Computed values

We ran PET-OMat-S (machine-learned potential) on a sheet of Mo4Te5Se2S and found that its alloy formation energy referenced to the corresponding Mo2SeS3 and Mo2Te3Se sheets is 1.758 meV per atom.